Computed values

Within DFT-HSE06, P substituting for S (site 2 of 2) in a sheet of In4Se3S (1 in 4) is found to have an electron affinity of 5.40 eV.
the tetragonal Mg2Cd3S5 (1 0 0) surface [I-4m2] (slab thickness = 8.2 Å) was studied in DFT-PBEsol, where its electron affinity equals 4.03 eV.
the trigonal HfPt2O6 (11-20) surface [P-31m] (slab thickness = 10.4 Å) was studied in DFT-HSE06, where its electron affinity equals 5.76 eV.
A 2D sheet of monoclinic SnI2O6F2 [P2_1] (1 ML) was studied in r2SCAN+D3(BJ), where its electron affinity equals 3.50 eV.
Neutral V_Bi in a sheet of NiBi2F8 (33-atom supercell) was studied in DFT-PBEsol (remark: doubtful), where its electron affinity equals 7.64 eV.
Within DFT-HSE06, the (10-10) surface of MgZn2O3 [P-3m1] (10.4 Å film) is found to have an electron affinity of 4.64 eV.
the clinopyroxene NaFeGe2O6 (0 0 1) surface (slab thickness = 5.3 Å) was studied in MS1 (remark: not the ground state), where its electron affinity equals 5.67 eV.
the monoclinic OsBiSe (0 1 0) surface [P2_1/c] (slab thickness = 16.0 Å) was studied in TPSS, where its electron affinity equals 4.26 eV.
Within HISS+SOC, a 2D sheet of trigonal Li2TeCl6 [P-31m] (2 layers thick) is found to have an electron affinity of 4.30 eV.
Within DFT-PBEsol, the orthorhombic yttrium nickelate (0 0 1) surface (slab thickness = 5.1 Å) is found to have an electron affinity of 5.31 eV.
the orthorhombic NaCuZrTe3 (0 0 1) surface [Pnma] (slab thickness = 16.3 Å) was studied in DFT-r2SCAN, where its electron affinity equals 4.37 eV.
Within DFT-r2SCAN, the rhombohedral calcium metagermanate (11-20) surface [R-3] (slab thickness = 5.2 Å) is found to have an electron affinity of 2.67 eV.
Within r2SCAN+D3(BJ)-ATM, the trigonal Hf2CN4 (10-11) surface [P-3m1] (slab thickness = 14.2 Å) is found to have an electron affinity of 2.74 eV.
Within HISS, the (11-20) surface of Cd3ZnS3Te [P3m1] (8.3 Å film) is found to have an electron affinity of 3.61 eV.
A sheet of MgTeMoO6 was studied in DFT-PBEsol, where its electron affinity equals 4.83 eV.
Within r2SCAN+SOC, the orthorhombic GaB2P3 (1 0 0) surface [Imm2] (slab thickness = 6.7 Å) is found to have an electron affinity of 4.84 eV.